First-principles data

Calculations on Cs2SnBr3ClI2 in Fmm2, orthorhombic with HSE06 yield a calculated energy band gap of 2.07 eV.
Calculations on Cs3K2LiBi2 in R-3m with r²SCAN yield a calculated energy band gap of 1.00 eV.
With HSEsol, we obtain for Ti3VCN3(11-20) surface in R3m, rhombohedral (7.4 Å thin film) a calculated energy band gap of 0.00 eV.
Calculations on In4GaP5(100) surface in I-4, tetragonal (9.1 Å thin film) with r²SCAN yield a calculated energy band gap of 1.21 eV. As measured, bulk Ga0.2In0.8P (alloy, F-43m) has a band gap of 1.54 eV (single crystal, 300 K, direct, absorption).
Calculations on PdAuAl4(101) surface in P4/mmm, tetragonal (6.9 Å thin film) with r²SCAN yield a calculated energy band gap of 0.00 eV.
Calculations on the (100) surface of YFeIrSi2 in I-4m2 (6.0 Å film) with HSE06 yield a calculated energy band gap of 0.00 eV.
With r²SCAN, we obtain for a (001) surface slab of Fe2AgS3 (thickness ~11 Å, Te replacing the outermost S atoms) (remark: doubtful) a calculated energy band gap of 0.00 eV.
Calculations on SrPt2In2 in P2_1/m, monoclinic with HSE06 yield a calculated energy band gap of 0.00 eV.
With rVV10, we obtain for a 2D form of VTaCSe2 in P3m1, trigonal (2 layers thick) a calculated energy band gap of 0.00 eV.
With HISS, we obtain for a 2D form of FePb2C6N6 in P-3, trigonal (1-layer-thick film) a calculated energy band gap of 5.32 eV.
With r2SCAN+rVV10, we obtain for Ni7Cu3(110) surface in C2/m, monoclinic (10.1 Å thin film) a calculated energy band gap of 0.00 eV.
Calculations on Zr2ZnIn(110) surface in P4/mmm, tetragonal (4.3 Å thin film) with PBEsol yield a calculated energy band gap of 0.00 eV.